First-principles data

hydroxylated α-Al2O3(0001), with 15.3 bridging OH per nm², reaction O-H* + (O)2BCl* → (O)3B* + HCl (later ligand exchange; following O-H* + BCl3 → O-BCl2* + HCl and then O-H* + O-BCl2* → (O)2BCl* + HCl; the grafted B is bonded to two O and one OH of the surface), 1.37 nm² cell / rev-vdW-DF2//r2SCAN+rVV10 (remark: not checked against measurements) / energy of reaction to the separated products 0.28 eV / reaction energy with products still adsorbed -0.21 eV / desorption energy of the gas-phase product 0.49 eV
one H atom captured in an O vacancy in a-InSiZnO_x (In:Si:Zn = 3:1:2), q = 0, d(H–In) = 1.77 Å, d(H–Zn) = 1.92 Å, d_min(H···O) = 2.42 Å / DFT (r2SCAN) (remark: a learned potential made the glass) / q_Bader(H) -0.33 e
fluorinated (-111) facet of m-HfO2 carrying 18.3 F per nm², one impact of a neutral 50 eV Ar atom, incident normally, aim point 0.1 Å from the uppermost atom, F, path passing F 1.8 Å above the top at 0.08 Å and Hf at the top at 0.69 Å, slab at 0 K, depth is distance below the host's highest atom, negative above it / r2SCAN molecular dynamics (remark: one trajectory, not a mean) / distance from the impinging particle to its closest neighbor after 0.8 fs of simulation time 3.22 Å / distance from the impinging particle to its closest neighbor after 5 fs of simulation time 2.57 Å / distance from the impinging particle to its closest neighbor after 9.2 fs of simulation time 1.93 Å / distance from the impinging particle to its closest neighbor after 13.7 fs of simulation time 1.40 Å / distance from the impinging particle to its closest neighbor after 17.1 fs of simulation time 1.30 Å / distance from the impinging particle to its closest neighbor after 22.4 fs of simulation time 1.54 Å
dissociation of adsorbed CoH(PF3)4 into adsorbed Co(PF3)4 and H on Co/Si-terminated CoSi(100) at a preadsorbed Si coverage of 12.8 nm⁻², surface cell area 1.56 nm² / optB88-vdW//rev-vdW-DF2 (remark: the same calculation in rev-vdW-DF2 missed its lab check on clean surfaces' barriers; no saddle was found on the path) / Ea along the proposed path (from the adsorbed reactant) 0.31 eV / maximum energy along the proposed path relative to the separately adsorbed products 1.35 eV / E_max of the proposed path vs. gas-phase reactant -0.60 eV
bare Pd(111), C atom (bonded to H, N and C, and to Pd of the surface; one of 2 alike) of intact adsorbed pyridine, coverage 0.95 per nm² / PBEsol ΔSCF on r2SCAN+rVV10 geometries (remark: its lab check passed, but had no case like this) / C 1s binding energy (referenced to the Fermi level, calibrated to one measured line) 284.87 eV
interphase-boundary diffusion of H along coincidence-matched Ir(111)/Ta-terminated WC-prototype TaN(0001), 16:13 coincidence cell, rotation angle 13.9°, TaN strained by 2.7% and 2.7% / DFT-PBEsol (remark: the same calculation in r2SCAN missed its lab check; an idealized interface) / interstitial H Em ∥ [-101] 1.16 eV / interstitial H Em ∥ [1-21] 1.16 eV
gas-phase ligand exchange via proton transfer InCl3 + CH3C(O)OH → In(CH3C(O)O)Cl2 + HCl / ωB97M-V//ωB97X-D3(BJ) / Eckart tunneling coefficient of the highest-lying transition state at 100 °C 1 / Eckart tunneling coefficient of the highest-lying transition state at 200 °C 1 / Eckart tunneling coefficient of the highest-lying transition state at 300 °C 1 / Eckart tunneling coefficient of the highest-lying transition state at 400 °C 1
WO2* on Si-terminated tetragonal WSi2(112) with O* preadsorbed at 12.1 nm⁻², surface cell area 1.24 nm² / r2SCAN+rVV10//rev-vdW-DF2 (remark: the same calculation in rev-vdW-DF2 missed its lab check on clean surfaces; the surface itself rearranges; the layer rearranges into a higher form than its reference, and a lower one may exist; an adsorbed state may be short-lived; may include a further rebuilding of the surface) / chemisorption or physisorption energy (negative if bound) -5.73 eV